Computed values

Compound	Space group	System	Functional	Remark	Result	expt.
ordered OsSe<sub>1.5</sub>Te<sub>0.5</sub>	P3m1	-	LDA	-	density of states within about 0.2 eV of the Fermi level 0.760 states/eV per atom	-
ZrTiN2	R-3m	on the lattice of ZrMoN2	PBEsol	-	density of states within about 0.2 eV of the Fermi level 0.397 states/eV per atom	-
stumpflite (PtSb)	-	-	PBE	-	density of states within about 0.2 eV of the Fermi level 0.477 states/eV per atom	-
gold (Au)	C2/m	-	MS2	-	density of states within about 0.2 eV of the Fermi level 0.284 states/eV per atom; mean Fermi velocity 12.74 10⁵ m/s	-
Fe<sub>2</sub>PI	R-3m	-	PBEsol	-	density of states within about 0.2 eV of the Fermi level 0.959 states/eV per atom; mean Fermi velocity 2.040 10⁵ m/s; spin polarisation near the Fermi level -40.78 %; largest spin moment on one atom 0.968 μB	-
Re<sub>2</sub>SSe<sub>3</sub>	P3m1, #156	-	rSCAN	-	density of states within about 0.2 eV of the Fermi level 0.701 states/eV per atom	-
AuInB<sub>2</sub>C<sub>2</sub>	P-3m1	-	LDA (VWN)	-	density of states within about 0.2 eV of the Fermi level 0.244 states/eV per atom	-
Mg4VN4	P-43m	-2.4% biaxial strain in the (001) plane	LDA	-	density of states within about 0.2 eV of the Fermi level 0.324 states/eV per atom; spin polarisation near the Fermi level 99.70 %; largest spin moment on one atom 1.105 μB	-
Pt<sub>2</sub>TiZn	Fm-3m	-	WC	-	density of states within about 0.2 eV of the Fermi level 0.682 states/eV per atom; mean Fermi velocity 4.543 10⁵ m/s	-
TaOTe	Cmmm	-	r2SCAN	-	density of states within about 0.2 eV of the Fermi level 0.533 states/eV per atom	-
hcp aluminium	P6<sub>3</sub>/mmc	-	PBEsol	-	density of states within about 0.2 eV of the Fermi level 0.410 states/eV per atom; mean Fermi velocity 15.05 10⁵ m/s; shear modulus (Hill average) 22.74 GPa; Young's modulus (Hill average) 62.28 GPa; elastic constant C11 121.3 GPa; elastic constant C12 62.07 GPa	Al (Fm-3m): shear modulus = 26 GPa (typical value), Young's modulus = 70 GPa (bulk)
GaFe<sub>3</sub>Mn<sub>3</sub>Si	R3m	+1.5% uniaxial strain along [0001], other dimensions held	PBE	doubtful	density of states within about 0.2 eV of the Fermi level 0.568 states/eV per atom; spin polarisation near the Fermi level 70.16 %; largest spin moment on one atom 2.508 μB; energy relative to the unstrained cell 2.704 meV/atom; uniaxial stress, positive in tension 5.095 GPa	-